Computed values

compound & symmetry & case & functional & remark & electron effective mass m* [m0] \\
\hline
C$_3$H$_2$F$_6$O$_4$S$_2$ & P2$_1$, No. 4 & at a pressure of 1 GPa & r2SCAN+D3(BJ) & - & 3.32 \\
PbZnSe2 & Pmc21 & - & DFT-PBEsol & - & 0.47 \\
manganous bromide & C2/m, No. 12 & - & r2SCAN+D3(BJ) & doubtful & 1.70 \\
AgCN & R3m & -1% biaxial strain in the (11-20) plane & rev-vdW-DF2 & - & 0.60 \\
ZrHfSeO$_5$ & Pm, No. 6 & - & MVS & doubtful: the differences between the cells may be largely numerical noise or rounding & 0.59 \\
MnLi$_2$SiSe$_4$ & I$\bar{4}$2m, No. 121 & ε$_{biax}$ = +1.5% in the (001) plane & DFT-r2SCAN & - & 1.50 \\
La2NTeF & C2/m & at the lattice parameters of La2NSeF & DFT-r2SCAN & - & 1.18 \\
α-perfluoromethane & - & - & optB86b-vdW & - & 0.69 \\
C6H4Br2S & P21/c & at 0.5 GPa & HSE06+D3 & doubtful & 3.55 \\
HfCaSiO$_5$ & C2/c, No. 15 & - & DFT-r2SCAN & - & 0.75 \\
TeS$_3$O$_8$ & C2, No. 5 & - & SCAN+rVV10 & doubtful & 5.33 \\
Cd4SSeTe2 & I-42m & - & DFT-PBEsol & - & 0.05 \\
chalcopyrite copper aluminium ditelluride & - & ε$_{biax}$ = +1.5% in the (001) plane & DFT-PBEsol & - & 0.10 \\
Ga$_3$InP$_4$ & P3m1, No. 156 & ε$_{biax}$ = -3% in the (10$\bar{1}$0) plane & DFT (LDA) & - & 0.18 \\
TiAl$_2$SrO$_6$ & R32, No. 155 & - & optB88-vdW & - & 1.46 \\
C$_{14}$H$_{18}$Au$_2$Cl$_4$N$_2$ & C2/m, No. 12 & - & r2SCAN+D3(BJ) & doubtful & 1.53 \\
SnCd$_4$SiO$_8$ & P2/m, No. 10 & at a pressure of 4.5 GPa & optB88-vdW & - & 0.15 \\
Cd$_4$HgS$_3$Se$_2$ & Imm2, No. 44 & in the HgZn$_4$S$_3$Se$_2$ lattice & DFT-PBEsol & - & 0.08 \\
SnTiBa$_2$O$_6$ & P4/mmm, No. 123 & - & DFT-PBEsol & - & 0.39 \\
CaAt2 & P-3m1 & +3% biaxial strain in the (0001) plane & r2SCAN+rVV10 & - & 0.22 \\
TiCdN$_2$ & I$\bar{4}$2d, No. 122 & in the ZnTiN$_2$ lattice & DFT (LDA) & - & 0.47 \\
SiGeO4 & Cmmm & - & DFT (LDA) & - & 0.36 \\
GaHg$_2$NaS$_4$ & I$\bar{4}$2m, No. 121 & - & DFT (LDA) & - & 0.11 \\
silicon diphosphate & P6$_3$/m, No. 176 & ε$_{biax}$ = -2% in the (0001) plane & WC & - & 0.67 \\
KScSiSe2S2 & P21 & - & mBJ & doubtful & 1.99 \\
zinc-blende beryllium monosulfide & - & +2% (001) biaxial strain, out-of-plane dimension fixed & DFT-r2SCAN & - & 0.38 \\
TaLi$_3$Se$_4$ & I$\bar{4}$2m, No. 121 & - & DFT-PBEsol & - & 1.21 \\
Zn$_3$MgTe$_4$ & P$\bar{4}$m2, No. 115 & - & DFT-PBEsol & - & 0.10 \\
MgBeSi2As4 & I-4 & -2% biaxial strain in the (001) plane & mBEEF & doubtful & 0.34 \\
C$_3$H$_5$N$_9$ & P$\bar{1}$, No. 2 & ε$_{biax}$ = -1% in the (001) plane & r2SCAN+D3(BJ) & - & 2.34 \\
Ga2Te2S3 & C2/m & - & HSE06+D3 & doubtful & 0.43 \\
cesium bromodichloride & P6$_3$/mmc, No. 194 & ε$_{biax}$ = +3% in the (0001) plane & TASK & - & 3.65 \\